First-principles data

1. Cr3Pt (space group P63/mmc): TPSS (remark: doubtful: it includes the strain energy of another functional's geometry) energy relative to the Pm-3n structure 13.85 meV/atom
2. MgNb3 (space group Pm-3m): r²SCAN (remark: doubtful: it includes the strain energy of another functional's geometry) energy relative to the Pm-3n structure 8.460 meV/atom